{"formula": "CrInF4", "sg": "C2/c, #15", "xc": "r2SCAN+U", "enthalpy of formation [eV/atom]": -2.66}
{"formula": "C4H5FO2", "sg": "P21/c, #14", "xc": "r2SCAN+rVV10", "number of 2p electrons per carbon atom in filled states": 2.5, "C 2p-band center vs. VBM (occupied states) [eV]": -4.69, "number of 1s electrons per hydrogen atom in filled states": 0.6, "H 1s-band center vs. VBM (occupied states) [eV]": -5.12, "number of 2p electrons per oxygen atom in filled states": 4.6, "O 2p-band center vs. VBM (occupied states) [eV]": -4.08}
{"formula": "Al3Mo4", "sg": "I4/mmm, #139", "xc": "DFT-r2SCAN", "number of 4d electrons per molybdenum atom in filled states": 5.3, "occupied Mo 4d band center relative to the Fermi level [eV]": -2.44, "number of 3p electrons per aluminum atom in filled states": 2.1, "occupied Al 3p band center relative to the Fermi level [eV]": -3.43}
{"formula": "In2PtLa", "sg": "Cmcm, #63", "xc": "DFT-r2SCAN", "compression modulus [GPa]": 85}
{"formula": "Tc3CrLi2O8", "sg": "R3m, #160", "xc": "r2SCAN+U", "C11 [GPa]": 305, "C12 [GPa]": 118, "C13 [GPa]": 91.6, "C33 [GPa]": 279, "C44 [GPa]": 63.3, "C14 [GPa]": 14.8}
{"formula": "IrNi2Cr", "sg": "P4/mmm, #123", "xc": "DFT-r2SCAN", "reflectance at a wavelength of 450 nm [%]": 69, "reflectance at a wavelength of 550 nm [%]": 68, "reflectance at a wavelength of 633 nm [%]": 67, "reflectance at a wavelength of 650 nm [%]": 66}
{"formula": "Bi2GaZr3Hf3", "sg": "P-62m, #189", "xc": "DFT-r2SCAN", "DOS(E_F) (with SOC) [per eV per atom]": 0.32}
{"formula": "LaPdSb", "sg": "P63/mmc", "xc": "r2SCAN+rVV10", "average volume per atom [A^3/atom]": 25.2}
{"formula": "CrB-type YGe", "xc": "DFT-r2SCAN", "C44 [GPa]": 38.1, "C55 [GPa]": 97.0, "C66 [GPa]": 55.0}
{"formula": "Ta2Ti4Ge5", "sg": "Ibam, #72", "xc": "DFT-r2SCAN", "average volume per atom [A^3/atom]": 16.2}
{"formula": "C8H20N2NiO6", "sg": "P21/c, #14", "xc": "r2SCAN+rVV10", "m* of holes at 2° from the normal to (100) [mₑ]": 4.3, "m_h* (2° from c) [mₑ]": 18, "hole mass along the b-axis [mₑ]": 20}
{"formula": "Cu5Ni4La2", "sg": "Fmmm, #69", "xc": "DFT-r2SCAN", "number of 3d electrons per copper atom in filled states": 9.7, "occupied Cu 3d band center relative to the Fermi level [eV]": -3.15}